Compound	Space group	Case	Method	Computed energy gap [eV]
HoBi<sub>2</sub>O<sub>4</sub>I	P4/mmm	-	PBEsol	0.60
FeCoMn	Pnma	uniaxial strain ε = +1% along [010]	r²SCAN	0.00